## CH2CH2CCCHCHC* + O* -> CHCH2CCCHCHC* + OH* on Ir (211)
harmonic transition-state theory on r²SCAN+rVV10//rev-vdW-DF2 results
remark: the same calculation in rev-vdW-DF2 missed its lab check on barriers
log10 of the forward rate coefficient in s⁻¹ per surface site at 200 °C, for unit coverages of the reactants: -1.6
log10 of the forward rate coefficient in s⁻¹ per surface site at 300 °C, for unit coverages of the reactants: 1.0
log10 of the forward rate coefficient in s⁻¹ per surface site at 400 °C, for unit coverages of the reactants: 2.8
base-10 logarithm of the per-site reverse rate constant in s⁻¹ at 300 °C and unit coverages: -0.1

## elementary step CH3CH(CH3)NCHCNC(CH2)CH3* + * → CH3CH(CH3)NCHC* + CH3C(CH2)N* on Si-terminated NiSi2(111)
rev-vdW-DF2 results
remark: not checked against measurements
ΔrE for separately adsorbed species: -0.04 eV

## the hcp Ti(0001) / C11b MoSi2(110) junction, listed from the bottom up, matched at 7:3 surface cells, strained by up to 0.5%, each crystal's close-packed rows turned from the last one's by 19°
r2SCAN results
remark: an idealized interface
interface plane spacing, Ti (lower) / MoSi2 (upper): 2.31 Å
closest Ti–Si contact across the lower Ti/upper MoSi2 interface: 2.44 Å
closest Ti–Mo contact across the lower Ti/upper MoSi2 interface: 2.61 Å

## a regular Ga-O bond near the interface of amorphous Al2O3 on amorphous InGaZn4O7, 0.3 Å into the amorphous InGaZn4O7 from interface 1, total charge 0, reaction: Ga-O + H2 → Ga-H + H-O
r²SCAN+rVV10 results
remark: one path at one site in one model; an end point may not be fully relaxed; not checked against measurements
forward barrier height: 0.98 eV